Calculated properties

## PdTe2 (space group P-3m1), Ir substituting for Pd, 25% Ir
HSE06 results
DOS near E_F (about ±0.4 eV): 0.298 states/eV per atom

## Ga3Al3N4P2 (space group No. 156), C at the N position (site 3 of 4), 1-in-12 replacement
LDA results
DOS near E_F (about ±0.4 eV): 0.058 states/eV per atom

## Ti3TaAl2N2 (titanium tantalum aluminum nitride) (space group No. 156), neutral N self-interstitial, simulation box of 32 atoms
rev-vdW-DF2 results
DOS near E_F (about ±0.4 eV): 0.423 states/eV per atom

## ZrCo3Si2 (zirconium cobalt silicide) (space group No. 12), neutral vacant Si site (7-fold site), simulation box of 36 atoms
r2SCAN+rVV10 results
remark: doubtful: the cells may be in different spin or electronic states, so their differences needn't come from the stated change
DOS near E_F (about ±0.4 eV): 0.648 states/eV per atom

## CoPtNi2 intermetallic (space group No. 123), Fe at the Ni position, doped with 25% iron
HSE06 results
remark: doubtful: the cell isn't fully relaxed
DOS near E_F (about ±0.4 eV): 0.275 states/eV per atom
spin polarization near E_F: -39.26 %
net spin magnetic moment per cell: 10.93 μ_B
maximum spin magnetic moment on a single atom: 3.511 μ_B

## ScPd14Au intermetallic (space group No. 123), neutral vacant Pd site (site 3 of 5), simulation box of 32 atoms
PBEsol results
DOS near E_F (about ±0.4 eV): 1.326 states/eV per atom

## VTa3NbC5 (space group R3m)
HSE06 results
DOS near E_F (about ±0.4 eV): 0.306 states/eV per atom

## Hf2GaC (space group P63/mmc), Zn substituting for Ga, 1 in 8
PBEsol results
DOS near E_F (about ±0.4 eV): 0.378 states/eV per atom